Simulation summary

## cubic perovskite FeSrO₃, (001) biaxial strain, ε_∥ = +2%, ε_⊥ = 0
HLE17 results
density of states within about 0.2 eV of the Fermi level: 0.261 states/eV per atom
spin polarisation near the Fermi level: -11.07 %
largest spin moment on one atom: 3.494 μB
experiment: unstrained FeSrO3 (cubic perovskite, Pm-3m): ordered moment = 2.7 μB (for Fe, 77 K, stoichiometric, helical order)

## Ca₄Se₃ (R3̄m), +0.5% (112̄0) biaxial strain
PBEsol results
density of states within about 0.2 eV of the Fermi level: 0.224 states/eV per atom
energy relative to the unstrained cell: 0.329 meV/atom
mean in-plane stress, positive in tension: 0.408 GPa

## A15 PtV₃ (Pm3̄n), pressure: 6 GPa
WC results
density of states within about 0.2 eV of the Fermi level: 1.420 states/eV per atom

## Cu₂Pd₃ (R3̄m)
PBEsol results
density of states within about 0.2 eV of the Fermi level: 1.005 states/eV per atom
shear modulus (Hill average): 65.96 GPa
Young's modulus (Hill average): 177.4 GPa
elastic constant C11: 305.6 GPa
elastic constant C12: 141.7 GPa
elastic constant C13: 126.0 GPa